NbPdSi in Pnma, Ag substituting for Pd, 1 in 8; HSE; density of states within about 0.4 eV of the Fermi energy: 0.393 states/eV per atom
Y6GeP2Se3 in P-1, neutral P-on-Se antisite (site 2 of 2), 36-atom cell; HSE12; density of states within about 0.4 eV of the Fermi energy: 0.215 states/eV per atom
Ru3Co7Cu4 in P3m1, Pd-on-Cu substitution (next to 3 Co, 6 Cu and 3 Ru), 8.33% Pd doping; r²SCAN; density of states within about 0.4 eV of the Fermi energy: 0.791 states/eV per atom; spin polarisation in the vicinity of the Fermi level: -32.26 %; net μ_spin per cell: 39.69 μB; maximum site-projected spin moment: 1.962 μB
TiIrCoAl in F-43m, Pt-on-Ir substitution, sublattice concentration 1/8; r²SCAN+rVV10; density of states within about 0.4 eV of the Fermi energy: 0.304 states/eV per atom; spin polarisation in the vicinity of the Fermi level: 96.96 %; net μ_spin per cell: 9 μB; maximum site-projected spin moment: 1.354 μB
Y2ScAg in P4/mmm, Ta-on-Sc substitution, sublattice concentration 1/8; r²SCAN+SOC; density of states within about 0.4 eV of the Fermi energy: 1.256 states/eV per atom
Sb2AsSe2 in C2/m; rVV10; density of states within about 0.4 eV of the Fermi energy: 0.097 states/eV per atom
LaIrAl in Pnma; r²SCAN; density of states within about 0.4 eV of the Fermi energy: 0.567 states/eV per atom
U2Cu2As3O in P4/nmm; HLE17; density of states within about 0.4 eV of the Fermi energy: 0.517 states/eV per atom; spin polarisation in the vicinity of the Fermi level: 68.65 %; maximum site-projected spin moment: 2.711 μB
Sc7TaPt2Pd4Zn2 in Cm, two solute atoms near each other; HSE; density of states within about 0.4 eV of the Fermi energy: 0.544 states/eV per atom
Y8GaSe4S3 in R-3m, I substituting for Se (site 2 of 2), 25% I; TM; density of states within about 0.4 eV of the Fermi energy: 0.358 states/eV per atom
La2Au4Zn2AlGa in C222; r²SCAN+SOC; density of states within about 0.4 eV of the Fermi energy: 0.567 states/eV per atom; mixing energy relative to LaAu2ZnAl and LaAu2ZnGa in the I-4m2 structure: -1.848 meV per atom
VCu8 in I4/mmm; GGA-PBEsol (remark: not the ground state); density of states within about 0.4 eV of the Fermi energy: 0.695 states/eV per atom; spin polarisation in the vicinity of the Fermi level: 25.71 %; maximum site-projected spin moment: 1.678 μB